crystal & space group & case & theory & remark & result \\
\hline
SiH4 adsorbed on Ni/Si-terminated NiSi(111) precovered with 1.7 CH2CHCH2 per nm² & - & 1.16 nm² cell & rev-vdW-DF2 & this method missed its lab check on clean surfaces; it may split as it lands; it binds differently on the clean surface & ΔE$_{ads}$ relative to the clean surface (positive = weaker adsorption) -0.02 eV \\
monoclinic ZrO$_{2}$ & P2$_{1}$/c & Al$_{Zr}$-Y$_{Zr}$ associate, charge -1, spin 1/2, about C1 symmetry, nucleus: Zr with 7 O at 2.05 to 2.28 Å, 6.76 Å from the atom with the most spin & PBEsol on HSE06 geometries & this charge is never the stable one; the isotropic part is numerically unsure by about 3 MHz; the isotropic part lacks core polarization & a$_{iso}$(⁹¹Zr) -1.79 MHz \\
alpha-Al$_{2}$O$_{3}$ & R-3c & point defect Cr$_{Al}$, charge -2, spin 5/2, about C3 symmetry, nucleus: Al with 6 O at 1.80 to 2.10 Å, 2.87 Å from the atom with the most spin, mean of 3 alike & HSE06 hybrid DFT & the sign means little, as η is near 1 & quadrupole coupling constant C$_{Q}$(²⁷Al) -3.38 MHz; quadrupolar asymmetry parameter η$_{Q}$ 0.92 \\
the gas-phase dissociative electron attachment e⁻ + IrCp(CO)(NCMe) → IrCp(NCMe)⁻ + CO & - & NCMe: acetonitrile & r2SCAN-D4//ωB97X-D3(BJ) & not checked against measurements & thermochemical threshold E$_{th}$(0 K) 1.37 eV \\